Simulation summary

formula	symmetry	system	functional	result
rhombohedral Sc2GeTe	R-3m	-	HSE06	calculated energy band gap 0.00 eV
tetragonal Zr2Co2In	P4/mbm	reaction: uptake_O2	the RPA on a reaction (on r²SCAN's orbitals)	energy released by reactive uptake of O2 in the random-phase approximation 10.46 eV per molecule
VTe	P4/nmm	-	r²SCAN+rVV10	density ρ 5.83 g/cm3; energy relative to the most stable decomposition products 307 meV per atom; atomization energy per atom 4.05 eV atom⁻¹
Ba4Bi2O	I4mm	-	strained cells' levels (r²SCAN, without spin-orbit coupling)	hole deformation potential 2.5 eV